Simulation summary

r²SCAN run on Cl substituting for Ni at the coincidence interface of Si-terminated NiSi2(111) with Ti-terminated TiN(111), substituting for Ni 0.6 Å from the interface plane, one solute atom per 0.88 nm², matched at 7:12 surface cells, rotated by 10.9°, TiN strained by -2.8% and -2.8% (remark: not checked against measurements; an idealized interface, with no sites tried inside the TiN; the solute relaxes over 1 Å off that site) finished: impurity segregation energy with respect to a substitutional lattice site in bulk NiSi2 (negative if bound) = -2.26 eV